Within PBEsol, Rb6TeSF2 [Fm-3m, #225] (remark: doubtful: the cell and its end members may not have kept one structure) is found to have a formation energy referenced to the Pm-3m phases of Rb3TeF and Rb3SF of 7.138 meV per atom.